DFT results

| formula | symmetry | method | remark | energy relative to the composition-weighted average of Zr2TaNbGe2 and Zr2TaVGe2 in their Immm forms [meV per atom] |
|---|---|---|---|---|
| Zr4Ta2NbVGe4 | C2/m | DFT (LDA) | doubtful: it includes the strain energy of another functional's geometry | 8.570 |